First-principles data

ScAl (Pm-3m), interstitial B, under 1 bar each of B2H6 and H2, if no compound forms
functional: RPBE on rescaled r²SCAN geometries
remark: not checked against measurements
log₁₀ solubility of B (B/host atomic ratio) at 100 °C: -5.9